According to GGA-PBEsol, the (10-10) surface of Tl2MnSnCl6 [R-3] (8.6 Å film) (remark: not the ground state) has an average nearest-neighbor distance ⟨d$_{NN}$⟩ of 2.537 Å, a distance between the top and bottom atomic planes of the slab of 8.355 Å and a minimum distance between any two atoms of 2.291 Å. According to r²SCAN, the (10-10) surface plane of CdHgS$_2$ [R-3m] (7.1 Å thick layer) has an average nearest-neighbor distance ⟨d$_{NN}$⟩ of 2.366 Å, a distance between the top and bottom atomic planes of the slab of 7.952 Å and a minimum distance between any two atoms of 2.301 Å. According to HSE, the (001) surface of Mg2CuAs2O8 [P-1] (18.6 Å film) has an average nearest-neighbor distance ⟨d$_{NN}$⟩ of 1.742 Å, a distance between the top and bottom atomic planes of the slab of 17.09 Å and a minimum distance between any two atoms of 1.654 Å. According to r²SCAN, the (001) surface of PtBiSe [P213] (6.4 Å film) has an average nearest-neighbor distance ⟨d$_{NN}$⟩ of 2.561 Å, a distance between the top and bottom atomic planes of the slab of 5.452 Å and a minimum distance between any two atoms of 2.438 Å. At the r²SCAN level, the (1 1 0) surface plane of Heusler ZrNi$_2$Ga (6.4 Å thick layer) shows an average nearest-neighbor distance ⟨d$_{NN}$⟩ of 2.524 Å, a distance between the top and bottom atomic planes of the slab of 4.438 Å and a minimum distance between any two atoms of 2.473 Å. According to r²SCAN, the (0 1 0) surface plane of Ta$_3$Mo [P2$_1$/m] (4.6 Å thick layer) has an average nearest-neighbor distance ⟨d$_{NN}$⟩ of 2.606 Å, a distance between the top and bottom atomic planes of the slab of 2.251 Å and a minimum distance between any two atoms of 2.575 Å. At the r²SCAN level, the (1 0 0) surface plane of Ti$_2$Nb$_3$N$_5$ [C2/m] (10.2 Å thick layer) shows an average nearest-neighbor distance ⟨d$_{NN}$⟩ of 2.062 Å, a distance between the top and bottom atomic planes of the slab of 9.515 Å and a minimum distance between any two atoms of 1.992 Å. At the HSE level, the (11-20) surface plane of SrAg$_2$Te$_2$ [P-3m1] (9.3 Å thick layer) shows an average nearest-neighbor distance ⟨d$_{NN}$⟩ of 2.889 Å, a distance between the top and bottom atomic planes of the slab of 7.447 Å and a minimum distance between any two atoms of 2.768 Å. According to GGA-PBEsol, the (10-10) surface plane of EuHgPb [P6$_3$mc] (4.3 Å thick layer) has an average nearest-neighbor distance ⟨d$_{NN}$⟩ of 3.016 Å, a distance between the top and bottom atomic planes of the slab of 3.197 Å and a minimum distance between any two atoms of 2.873 Å. According to r²SCAN, the (111) surface of Rb2NbCl6 [Fm-3m] (17.2 Å film) has an average nearest-neighbor distance ⟨d$_{NN}$⟩ of 2.659 Å, a distance between the top and bottom atomic planes of the slab of 14.43 Å and a minimum distance between any two atoms of 2.410 Å. According to r²SCAN, the (0 1 0) surface plane of La$_3$As$_2$S [Immm] (9.0 Å thick layer) has an average nearest-neighbor distance ⟨d$_{NN}$⟩ of 2.983 Å, a distance between the top and bottom atomic planes of the slab of 6.200 Å and a minimum distance between any two atoms of 2.933 Å. According to r²SCAN, the (100) surface of Ru2ZnO6 [P42/mnm] (9.1 Å film) has an average nearest-neighbor distance ⟨d$_{NN}$⟩ of 1.876 Å, a distance between the top and bottom atomic planes of the slab of 9.046 Å and a minimum distance between any two atoms of 1.760 Å. According to GGA-PBEsol, the (10-11) surface plane of Fe$_3$GaAl [R-3m] (8.3 Å thick layer) has an average nearest-neighbor distance ⟨d$_{NN}$⟩ of 2.384 Å, a distance between the top and bottom atomic planes of the slab of 7.274 Å and a minimum distance between any two atoms of 2.299 Å. At the r²SCAN level, the (11-20) surface plane of VSnO$_2$ [R-3m] (4.6 Å thick layer) shows an average nearest-neighbor distance ⟨d$_{NN}$⟩ of 2.002 Å, a distance between the top and bottom atomic planes of the slab of 3.473 Å and a minimum distance between any two atoms of 1.854 Å. At the r²SCAN level, the (1 0 0) surface plane of MgNb$_2$Ir$_2$ [P4/mbm] (3.8 Å thick layer) shows an average nearest-neighbor distance ⟨d$_{NN}$⟩ of 2.595 Å, a distance between the top and bottom atomic planes of the slab of 2.354 Å and a minimum distance between any two atoms of 2.535 Å. According to r²SCAN, the (1 1 1) surface plane of cesium hexabromotungstate(IV) [Fm-3m] (18.3 Å thick layer) has an average nearest-neighbor distance ⟨d$_{NN}$⟩ of 2.813 Å, a distance between the top and bottom atomic planes of the slab of 15.37 Å and a minimum distance between any two atoms of 2.534 Å.